DFT results

layer of bromine atoms adsorbed on the silicon-terminated (021) face of ZrSi₂ (indexed with c < a < b), 0.92 nm² cell
functional: RPBE//rev-vdW-DF2
remark: not checked against measurements
ΔEf per adsorbate at 7.6 nm^-2 vs. Br₂(g), mean: -1.25 eV
ΔEf per adsorbate at 8.7 nm^-2 vs. Br₂(g), mean: -1.13 eV
ΔEf per adsorbate at 9.8 nm^-2 vs. Br₂(g), mean: -1.06 eV

layer of Cl adatoms on the Al-terminated (100) surface of RuAl, 1.07 nm² cell
functional: r2SCAN+rVV10//rev-vdW-DF2
remark: not checked against measurements; the surface itself rearranges; at best metastable in rev-vdW-DF2
ΔEf per adsorbate at 12.1 nm^-2 vs. Cl₂(g), mean: -1.90 eV

adlayer of ScCp on Sc/Si-terminated ScSi(010) (axes c < a < b), 1.6 nm² cell
functional: r2SCAN+rVV10//rev-vdW-DF2
remark: not checked against measurements
E_form per adsorbate (mean, 0.6 nm⁻², reference states Sc(s), CH₄(g), H₂(g)): 5.07 eV
E_form per adsorbate (mean, 4.4 nm⁻², reference states Sc(s), CH₄(g), H₂(g)): 4.61 eV

adlayer of atomic Ru on Ru(0001), 1.02 nm² cell
functional: optB88-vdW//rev-vdW-DF2
remark: not checked against measurements; lies above a mixture of thinner and denser layers in rev-vdW-DF2
E_form per adsorbate (mean, 3.9 nm⁻², μ_Ru = bulk Ru): 0.93 eV
E_form per adsorbate (mean, 5.9 nm⁻², μ_Ru = bulk Ru): 0.75 eV
E_form per adsorbate (mean, 7.9 nm⁻², μ_Ru = bulk Ru): 0.52 eV
E_form per adsorbate (mean, 9.8 nm⁻², μ_Ru = bulk Ru): 0.45 eV
E_form per adsorbate (mean, 11.8 nm⁻², μ_Ru = bulk Ru): 0.30 eV
E_form per adsorbate (mean, 13.8 nm⁻², μ_Ru = bulk Ru): 0.19 eV

an adlayer of atomic I on Si-terminated PtSi(011) (axes b < a < c), 1.58 nm² cell
functional: optB88-vdW//rev-vdW-DF2
remark: not checked against measurements; at best metastable in rev-vdW-DF2; lies above a mixture of thinner and denser layers in rev-vdW-DF2
ΔEf per adsorbate at 8.2 nm^-2 vs. I2(g), mean: -1.01 eV

CoAl(110) slab with Al/Co termination and a CH₃C adsorbate layer, 0.91 nm² cell
functional: RPBE//rev-vdW-DF2
remark: not checked against measurements
E_form per adsorbate (mean, 1.1 nm⁻², reference states CH₄(g), H₂(g)): 1.81 eV
E_form per adsorbate (mean, 2.2 nm⁻², reference states CH₄(g), H₂(g)): 1.82 eV
E_form per adsorbate (mean, 3.3 nm⁻², reference states CH₄(g), H₂(g)): 1.83 eV
E_form per adsorbate (mean, 4.4 nm⁻², reference states CH₄(g), H₂(g)): 1.83 eV

adlayer of atomic Si on Ni/Si-terminated NiSi(010) (axes b < a < c), 1.16 nm² cell
functional: RPBE//rev-vdW-DF2
remark: not checked against measurements
E_form per adsorbate (mean, 0.9 nm⁻², reference states SiH₄(g), H₂(g)): -0.27 eV
E_form per adsorbate (mean, 3.5 nm⁻², reference states SiH₄(g), H₂(g)): -0.21 eV
E_form per adsorbate (mean, 6.9 nm⁻², reference states SiH₄(g), H₂(g)): -0.22 eV
E_form per adsorbate (mean, 13.9 nm⁻², reference states SiH₄(g), H₂(g)): -0.09 eV

CN* adlayer on hexagonal MoSi₂(10-11) (Si termination), 1.07 nm² cell
functional: optB88-vdW//rev-vdW-DF2
remark: not checked against measurements; the surface itself rearranges; at best metastable in rev-vdW-DF2; lies above a mixture of thinner and denser layers in rev-vdW-DF2; may be far too high, as forms that rebuild the surface were set aside
adlayer formation energy per adsorbate at 9.4 nm⁻², from CH₄(g), NH₃(g) and H₂(g): 2.43 eV
adlayer formation energy per adsorbate at 11.2 nm⁻², from CH₄(g), NH₃(g) and H₂(g): 2.50 eV

adlayer of atomic Cu on Cu(111), 0.9 nm² cell
functional: optB88-vdW//rev-vdW-DF2
remark: not checked against measurements
E_form per adsorbate (mean, 1.1 nm⁻², μ_Cu = bulk Cu): 0.76 eV
E_form per adsorbate (mean, 17.7 nm⁻², μ_Cu = bulk Cu): -0.01 eV
E_form per adsorbate (mean, 21.1 nm⁻², μ_Cu = bulk Cu): 0.18 eV

F/CoSi₂(110) adlayer system with atomic F on the mixed Co/Si termination, 1.21 nm² cell
functional: optB88-vdW//rev-vdW-DF2
remark: not checked against measurements; the surface itself rearranges; may be far too high, as forms that rebuild the surface were set aside
ΔEf per adsorbate at 14.8 nm^-2 vs. F₂(g), mean: -3.70 eV
ΔEf per adsorbate at 16.5 nm^-2 vs. F₂(g), mean: -3.64 eV
ΔEf per adsorbate at 17.3 nm^-2 vs. F₂(g), mean: -3.51 eV

adlayer of SiF on the Si-terminated (111) surface of C54 TiSi₂, 1.36 nm² cell
functional: optB88-vdW//rev-vdW-DF2
remark: not checked against measurements; the surface itself rearranges; at best metastable in rev-vdW-DF2; lies above a mixture of thinner and denser layers in rev-vdW-DF2
adlayer formation energy per adsorbate at 12.5 nm⁻², from HF(g), SiH₄(g) and H₂(g): -1.08 eV

an adlayer of Cp on Si-terminated TaSi2(10-12), 2.04 nm² cell
functional: RPBE//rev-vdW-DF2
remark: not checked against measurements
E_form per adsorbate (mean, 0.5 nm⁻², reference states CH₄(g), H₂(g)): 6.64 eV
E_form per adsorbate (mean, 1.0 nm⁻², reference states CH₄(g), H₂(g)): 6.66 eV
E_form per adsorbate (mean, 1.5 nm⁻², reference states CH₄(g), H₂(g)): 6.84 eV
E_form per adsorbate (mean, 2.0 nm⁻², reference states CH₄(g), H₂(g)): 6.87 eV
E_form per adsorbate (mean, 2.9 nm⁻², reference states CH₄(g), H₂(g)): 6.99 eV
E_form per adsorbate (mean, 3.4 nm⁻², reference states CH₄(g), H₂(g)): 7.06 eV